Computed values

Within DFT (PBEsol), orthorhombic YRu₂RhB₂ (Cmmm) (remark: without LO-TO splitting) is found to have a highest zone-center phonon of 631 cm-1.